Computed values

Compound & Symmetry & Case & Theory & Remark & Result \\
\hline
Ge$_8$S$_3$Se$_3$Te$_2$ & Cm & - & r2SCAN+rVV10 & - & formation energy from the elements -0.18 eV per atom \\
HfRuGa$_5$ & P4/mmm & W on the Hf site, 1 in 4 & r2SCAN+SOC & - & DOS near E$_F$ (about ±0.4 eV) 0.354 states/eV per atom \\
Mg$_3$Y$_3$Zn$_2$Al(10$\bar{1}$0) & P$\bar{6}$2m & 6.6 Å film & HSE06 & - & vacuum work function 3.10 eV \\
AgIn2 & Fm-3m & neutral In-on-Ag antisite, 24-atom cell, In-rich & PBEsol & doubtful & formation enthalpy 0.33 eV \\
TaMoRu3Pt3 & P-6m2, No. 187 & cobalt-on-platinum substitution, 1/9 substitution & r2SCAN & - & lattice parameter a 5.519 angstrom; lattice parameter c 4.401 angstrom; average nearest-neighbor distance at the 12-coordinate dopant site 2.699 angstrom; volume change per atom -1.271 % \\
CdSn$_7$O$_8$ & P4mm & - & HISS & - & DOS near E$_F$ (about ±0.4 eV) 0.098 states/eV per atom \\
BaZn$_3$Ga$_4$ & P4/mmm & Pb on the Ga site, 1 in 16 & PET-OMat-S (machine-learned potential) & - & ΔE$_{sub}$ 0.42 eV \\
MgAg$_2$Cu & - & film, in (110) orientation,, about 11 Å thick, with Au for the outermost Ag & PBEsol & - & vacuum work function 4.37 eV \\
Mg$_2$ZnN$_2$ & C2/m & neutral interstitial Cu atom, 40-atom cell, from the pure elements & r2SCAN+rVV10 & - & formation enthalpy 2.07 eV \\
NbCoNiAl(1 1 0) & F$\bar{4}$3m & 6.3 Å film & PBEsol & - & net magnetic moment μ 0.00 μB/atom \\
manganese aluminum & Pm$\bar{3}$m & Pt on the Mn site, 25% Pt & PBEsol+DMFT & - & largest persistent d-electron local moment in the paramagnet 2.301 μ_B; instantaneous d-shell moment (maximum over sites) 2.816 μ_B \\
InGeTe3 & - & P substituting for Te in a sheet, 4.17% P & r2SCAN & - & vacuum work function 5.55 eV \\
Nb$_{13}$Au$_3$ & Pmmm & neutral vacant Nb site (site 4 of 6), 32-atom cell & r2SCAN & - & average displacement of first-nearest-neighbor atoms away from the defect site -0.004 angstrom; maximum atomic displacement in the host lattice 0.168 angstrom \\
Nb$_3$Al$_2$C & P4$_1$32 & - & PBEsol & - & formation energy from the elements -0.51 eV per atom \\
Pb$_2$ZrSnO$_6$ & R3 & - & PBEsol & - & formation energy from the elements -2.06 eV per atom \\
Cr4PtRh11 & I4/mmm & - & MS2 & - & DOS near E$_F$ (about ±0.4 eV) 0.888 states/eV per atom; spin polarization around the Fermi energy 24.74 %; maximum site-projected spin moment 2.260 μ_B \\